First-principles data

| crystal | system | theory | remark | result |
|---|---|---|---|---|
| reaction H2* → 2 H* on Ru(0001) precovered with 1.9 dmbd per nm² | 1.59 nm² cell, dmbd: 2,3-dimethylbutadiene | RPBE//rev-vdW-DF2 | - | E_a,rev (from separately adsorbed products) 0.71 eV; energy of the activated complex relative to the reactant in the gas phase -0.14 eV |
| gas-phase reaction Rh(hfac)(chd) → Rh(chd) + hfac | chd: 1,3-cyclohexadiene, hfac: hexafluoroacetylacetonato | CCSD(T)//PBE0-D3(BJ) | not checked against measurements; a structure keeps a stray imaginary mode | bond dissociation enthalpy (BDE) at 298 K 499.7 kJ mol⁻¹ |
| Zr substituting for Al at the Σ9 (221)[1-10] symmetric tilt grain boundary in CsCl-type NiAl | 0 K tensile test normal to the grain boundary with no lateral cell relaxation, one Zr atom for every 0.25 nm² of boundary, 56-site bicrystal model measuring 4.0 Å in its narrowest direction with a boundary every 14 Å | GGA-PBEsol | not checked against measurements; a lower structure of the boundary may exist; usually a few % past an instability | maximum normal stress in a first-principles tensile test 22.0 GPa |
| wurtzite Ga0.75Sc0.25N with 8.33% B on the cation sublattice | no applied stress, one SQS realization with cell contents Ga32Sc12B4N48 | HSE | the same calculation in r2SCAN+rVV10 missed its lab check | ε∞ (E ⊥ c) 5.29; ion-clamped dielectric constant parallel to c 5.45 |